First-principles data

O$_{4}$VW in P-42$_{1}$m, no. 113, Nb-on-W substitution, 25% Nb doping by DFT-LDA -> density of states within about 0.4 eV of the Fermi level 0.563 states/eV per atom, spin polarisation near the Fermi level 29.42 %, largest spin moment on one atom 1.819 μB
FeSc$_{3}$Si$_{3}$ in C2/m, no. 12, Hf-on-Sc substitution (10-fold site), site fraction 1/18 by hybrid DFT (HSE06) -> density of states within about 0.4 eV of the Fermi level 0.396 states/eV per atom
CaCu$_{4}$In in F-43m, no. 216, Ti-on-Ca substitution, site fraction 1/4 by DFT (PBEsol) -> density of states within about 0.4 eV of the Fermi level 0.401 states/eV per atom
Pt5Ni3Cu8 in C2/m, Au substituting for Pt (site 1 of 3), 1 in 15 by r2SCAN+SOC -> density of states within about 0.4 eV of the Fermi level 0.692 states/eV per atom
HfN$_{2}$TiZr$_{2}$ in Amm2, no. 38, C-on-N substitution (next to 2 Hf, 2 Ti and 2 Zr), site fraction 1/8 by DFT (r2SCAN) -> density of states within about 0.4 eV of the Fermi level 0.478 states/eV per atom
infinite-layer CuO$_{2}$Sr in P4/mmm, no. 123, Au-on-Cu substitution, site fraction 1/8 by v2-sregTM -> density of states within about 0.4 eV of the Fermi level 0.178 states/eV per atom
Ca2MgCu3Sn4 in C222, Ni substituting for Cu (8-fold site), 1 in 9 by AM05 -> density of states within about 0.4 eV of the Fermi level 0.379 states/eV per atom
AgBaInMg$_{2}$ in I4mm, no. 107, Zn-on-Ag substitution, 20% Zn doping by DFT (PBEsol) -> density of states within about 0.4 eV of the Fermi level 0.715 states/eV per atom
AgPt$_{2}$Sc in I4/mmm, no. 139, Ta-on-Sc substitution, site fraction 1/8 by DFT (PBEsol) -> density of states within about 0.4 eV of the Fermi level 0.373 states/eV per atom
AsGa$_{2}$InSb$_{2}$ in P3m1, no. 156 by DFT (r2SCAN) -> density of states within about 0.4 eV of the Fermi level 0.064 states/eV per atom
Mn$_{4}$NbW in F-43m, no. 216, neutral W antisite on the Mn site, supercell size: 24 atoms by hybrid DFT (HSE06) -> density of states within about 0.4 eV of the Fermi level 0.584 states/eV per atom, spin polarisation near the Fermi level 10.06 %, net spin moment of the cell 31.04 μB, largest spin moment on one atom 2.757 μB
Ti3Ir4In in P4/mmm, Hg substituting for In, 1 in 4 by hybrid DFT (HSE06) -> density of states within about 0.4 eV of the Fermi level 0.369 states/eV per atom
Hf$_{2}$Pd in Fd-3m, no. 227 by hybrid DFT (HSE06) (remark: doubtful: the k-mesh, or the interpolation on it, may be too coarse) -> density of states within about 0.4 eV of the Fermi level 0.527 states/eV per atom
C$_{3}$Hf$_{2}$OZr$_{2}$ in R-3m, no. 166, neutral C vacancy defect (next to 6 Hf), supercell size: 32 atoms by hybrid DFT (HSE06) -> density of states within about 0.4 eV of the Fermi level 0.223 states/eV per atom
LaCo in R-3m, Au substituting for Co, 1 in 14 by WC -> density of states within about 0.4 eV of the Fermi level 1.491 states/eV per atom
Co$_{3}$Ir$_{3}$Nb$_{2}$ in Fmmm, no. 69 by hybrid DFT (HSE06) -> density of states within about 0.4 eV of the Fermi level 0.327 states/eV per atom, energy of mixing from NbIr3 and NbCo3 in the Pm-3m structure 16.57 meV/atom
Ti2Sn in P63/mmc, Lu substituting for Ti (11-fold site), 1 in 24 by MS1 -> density of states within about 0.4 eV of the Fermi level 0.841 states/eV per atom
In$_{2}$SnZr$_{5}$ in I4/mcm, no. 140 by SG4 -> density of states within about 0.4 eV of the Fermi level 1.159 states/eV per atom
Al$_{3}$CuHf$_{2}$NiPdZr in Pm, no. 6 by DFT (PBEsol) -> density of states within about 0.4 eV of the Fermi level 0.591 states/eV per atom, energy of mixing from Zr3PdNiCuAl3 and Hf3PdNiCuAl3 in the P-6 structure -0.567 meV/atom
Mg4Au2Zn in R-3m, neutral Au vacancy, 28-atom cell by optB86b-vdW -> density of states within about 0.4 eV of the Fermi level 0.338 states/eV per atom
ThCr2Si2-type BaRu2As2 in I4/mmm, Cr substituting for Ru, 10% Cr by DFT (r2SCAN) -> density of states within about 0.4 eV of the Fermi level 0.409 states/eV per atom, spin polarisation near the Fermi level -11.77 %, net spin moment of the cell 3.185 μB, largest spin moment on one atom 3.140 μB
Sn2Si3 in Cm, neutral H interstitial, 30-atom cell by hybrid DFT (HSE06) -> density of states within about 0.4 eV of the Fermi level 0.118 states/eV per atom
LaNi$_{8}$P$_{2}$ in C2/m, no. 12, neutral Ni vacancy defect (next to 9 Ni and 1 P), supercell size: 33 atoms by DFT-LDA -> density of states within about 0.4 eV of the Fermi level 0.772 states/eV per atom
V2W6CN7 in P3m1 by optB86b-vdW -> density of states within about 0.4 eV of the Fermi level 0.448 states/eV per atom